Calculated properties

chlorine interstitial in the subsurface region of IrSi(011) (Si-terminated), axes b < a < c, 1.3 Cl atoms/nm², most stable site up to 2.15 Å deep
functional: rev-vdW-DF2
remark: a host atom moved far off its site; metastable, as a structure with a displaced host atom lies over 1 eV lower
height of Cl above the clean surface's top atoms: -1.68 Å
distance from Cl to the nearest Si: 2.21 Å
distance from Cl to the nearest Ir: 2.32 Å
Bader charge of Cl: -0.56 e